Q: What does r2SCAN+rVV10 give for RbPrSiSe4 in P21?
A: The shear modulus of elasticity is 13 GPa and the Young's modulus of elasticity is 34 GPa.

Task: estimate the r2SCAN result for TiNi4H in P4/mmm.
Answer: shear modulus of elasticity 99 GPa and Young's modulus of elasticity 258 GPa

Q: What does r2SCAN give for ZnAl5 in P6_3/mmc?
A: The shear modulus of elasticity is 44 GPa and the Young's modulus of elasticity is 115 GPa.

Q: What does r2SCAN give for Sc2Os3Al in P6_3/mmc?
A: The shear modulus of elasticity is 55 GPa and the Young's modulus of elasticity is 152 GPa.

Task: estimate the r2SCAN result for W2IrB2 in Pnnm.
Answer: shear modulus of elasticity 164 GPa and Young's modulus of elasticity 426 GPa

Q: What does r2SCAN give for Fe2Co3NiAlSi in R3m?
A: The shear modulus of elasticity is 96 GPa and the Young's modulus of elasticity is 247 GPa.

Q: What does r2SCAN give for NbNF in P4/mmm?
A: The shear modulus of elasticity is 123 GPa and the Young's modulus of elasticity is 314 GPa.

Task: estimate the r2SCAN result for PbTeO3 in P41.
Answer: shear modulus of elasticity 21 GPa and Young's modulus of elasticity 53 GPa

Task: estimate the PBEsol result for ordered MgHf0.5Zr1.5N3 in C2/m.
Answer: shear modulus of elasticity 157 GPa and Young's modulus of elasticity 381 GPa

Task: estimate the r2SCAN result for MgGa2Se2S2 in C2.
Answer: shear modulus of elasticity 23 GPa and Young's modulus of elasticity 57 GPa

Task: estimate the r2SCAN+rVV10 result for Ag2HgZn2 in I4mm.
Answer: shear modulus of elasticity 19 GPa and Young's modulus of elasticity 52 GPa

Task: estimate the r2SCAN+rVV10 result for Na2BaS4 in I4/mcm.
Answer: shear modulus of elasticity 18 GPa and Young's modulus of elasticity 47 GPa